DFT results

Q: What does rVV10 give for SnSSe [Pccm]?
A: The energy per atom referenced to the Ima2-ordered phase with 71% unlike pairs is 1.220 meV per atom.